First-principles data

| crystal | system | theory | remark | result |
|---|---|---|---|---|
| electron-impact fragmentation of IrOCl3 gas into the cation IrCl3⁺ and the atomic anion O⁻ | - | ωB97M-V//ωB97X-D3(BJ) | not checked against measurements; a ground state's spin is unsure | thermodynamic threshold (T = 0 K) 11.77 eV |
| 2×1 dimer-reconstructed (100) face of Si0.5Ge0.5, with one H bonded to each dimer atom, once it has adsorbed 1.6 × 10¹⁴ O cm⁻² | removal of one surface atom as GeO(g), lateral cell area of 1.23 nm² | HSE06//r²SCAN+rVV10 | not checked against measurements; a rebuilt layer, which a real surface needn't reach; an upper bound; one random arrangement of the alloy | lowest removal energy found among the sites, with any ligands supplied by the surface 4.96 eV |
| amorphous phase of MgSiO3 | reaction Mg-O + H2O → Mg-OH + H-O of one molecule with one Mg-O bond, at one 3.04 Å bond picked as typical, with the attacked Mg bonded to 5 O, and the leaving O to 2 Si at angles of 77° and 149° to the bond | transition-state theory on r²SCAN+rVV10 | not checked against measurements; a learned potential made the glass; other bonds change too; may be several orders of magnitude too high; the search is unsure in glasses with a metal; includes the molecule's move from another atom, where it may react more easily; the attacked bond doesn't fully break; no tunnelling or back reaction | common logarithm of the rate constant in s⁻¹ at T = 25 °C, given a molecule neighboring the bond -17.3 |
| bare Cu(111) | reaction RuO4 → RuO3* + O* at a full inhibitor layer of pyrrole (bound by pyrrole → C4H4N* + ½ H2; 4.0 per nm²), 1.48 nm² cell | r²SCAN+rVV10 | the inhibitors move aside, over an unknown barrier | r‡(Ru–O) for the reacting atoms 2.32 Å; r‡(Ru–Cu) for the reacting atoms 2.48 Å; r‡(O–Cu) for the reacting atoms 1.91 Å |